Calculated properties

Q: What does DFT (r2SCAN) give for CaAg5 (space group F-43m) (remark: without LO-TO splitting)?
A: The highest optical phonon frequency at Γ is 238 1/cm.

Task: estimate the PBEsol+D3(BJ) result for RbInF₂Cl₂ (space group P4/mmm).
Answer: median optical excitation energy 9.903 eV

Task: estimate the DFT (r2SCAN) result for Ca₂LaNbO₆ (space group R3) (-1% (0001) biaxial strain).
Answer: average volume per atom 14.3 Å^3/atom

Task: estimate the PBEsol+D3 result for AgInGeS₄ (space group I4̄).
Answer: effective mass of electrons 0.23 m0

Task: estimate the hybrid DFT (HSE06) result for CaPb2Br6 (space group R-3m).
Answer: calculated band gap 3.52 eV

Q: What does DFT (PBEsol) give for Ti₂NbCoIr₂Al₆ (space group Amm2)?
A: The longitudinal sound velocity vl (polycrystalline) is 6.140 km s⁻¹, the polycrystalline shear wave velocity is 3.485 km s⁻¹ and the Debye temperature derived from elastic moduli is 474.5 K.

Q: What does DFT (r2SCAN) give for Sr2RuGa (space group R3m) (-1.5% biaxial strain in the (0001) plane)?
A: The unit-cell parameter a is 4.208 Å, the cell parameter along the c axis is 25.25 Å, the calculated density is 4.451 g/cm^3, the avg. NN distance rNN is 2.836 Å, the minimum distance from Ru to its nearest neighbors is 2.430 Å and the d_max from Ru to its first coordination shell is 2.430 Å.

Task: estimate the hybrid DFT (HSE06) result for CsRbHCl (space group R3m).
Answer: calculated band gap 4.21 eV